First-principles data

| Crystal | Symmetry | Case | Method | Mean transverse strain [%] |
|---|---|---|---|---|
| ordered HgS0.2Se0.2Te0.6 | R3m | [0001] axis strained uniaxially by -2% | r2SCAN | 0.634 |
| chalcopyrite As2CdGe | I-42d | [110] axis strained uniaxially by +1.5% | r2SCAN | -0.450 |
| CGe9 | R3m | [0001] axis strained uniaxially by +1.6% | r2SCAN | -0.248 |
| Al6AsP3Sb2 | P3m1 | [0001] axis strained uniaxially by +0.5% | r2SCAN | -0.095 |
| wurtzite InN | - | [1-100] axis strained uniaxially by +3% | r2SCAN | -0.931 |
| Co3Fe2Ge | P-3m1 | [0001] axis strained uniaxially by -2% | r2SCAN | 0.407 |
| CoRuTa | P6_3/mmc | [0001] axis strained uniaxially by -1.5% | r2SCAN | 0.378 |
| delafossite ScCuO2 | R-3m | -3.6% uniaxial strain along [0001] | r2SCAN | 1.416 |